(101)-oriented α-cristobalite SiO$_2$ with 4.9 single surface silanol groups per square nanometer, etch step (*O)2SiCl2 + Cl2(g) → (*O)SiCl3 + *OCl (Cl2 breaking the Si-O back bond; once the site has reacted with 1 HCl), 1.63 nm² cell by transition-state theory on HSE06-D3(BJ)//r2SCAN+rVV10 (remark: r2SCAN+rVV10 missed its lab check on barriers; a lower path may exist) => log10 of the forward rate per vacant site (s⁻¹) from the gas at a reactant partial pressure of 1 Torr and 25 °C -44.7, log10 of the forward rate per vacant site (s⁻¹) from the gas at a reactant partial pressure of 1 Torr and 250 °C -24.8, log10 of the forward rate per vacant site (s⁻¹) from the gas at a reactant partial pressure of 1 Torr and 600 °C -14.0, log10 of the rate constant in s⁻¹ for reaction from the adsorbed state at 25 °C -40.0, log10 of the rate constant in s⁻¹ for reaction from the adsorbed state at 250 °C -17.9, log10 of the rate constant in s⁻¹ for reaction from the adsorbed state at 600 °C -6.2